La3AuZn2, (110) film, about 8 Å thick, with Hg for the outermost Au
functional: GGA-PBEsol
density of states within about 0.2 eV of the Fermi level: 1.104 states/eV per atom

Ga2Ni2Sr, (101)-cut slab, approximately 12 Å thick, indexed in the ordered unit cell, with Si on the outermost Ga sites
functional: HSE
density of states within about 0.2 eV of the Fermi level: 0.302 states/eV per atom

CuNiSrSi [P-6m2, #187], (11-20) surface, d_slab = 8.1 Å
functional: HISS
density of states within about 0.2 eV of the Fermi level: 0.387 states/eV per atom

HfCuGeSi [P4/nmm]
functional: LDA
density of states within about 0.2 eV of the Fermi level: 0.379 states/eV per atom